Simulation summary

Crystal & Space group & Theory & Average Bader volume of K [Å^3] & Average Bader volume of Na [Å^3] & Average Bader volume of Pb [Å^3] & Average Bader volume of F [Å^3] \\
\hline
potassium sodium lead fluoride KNaPb2F6 & P21/c & r²SCAN & 19.2 & 8.1 & 23.7 & 16.5 \\